Calculated properties

When the Ru-decorated Σ9 (221)[1-10] symmetric tilt grain boundary in fcc Cu (substitutional at Cu site, 1.3 solute atoms/nm²) is calculated with r2SCAN meta-GGA (remark: the solute's site lies off the boundary plane), the shortest Ru-Cu distance is 2.55 Å, the Bader charge of the Ru solute is -0.23 e and the expansion normal to the boundary, relative to the clean one is 0.03 Å.